Within DFT-r2SCAN, the (112) surface of YIrIn5 (space group P4/mmm) (ending in 2 In over YIrIn) is found to have a tensile surface stress τ averaged over in-plane directions of 2.2 N/m.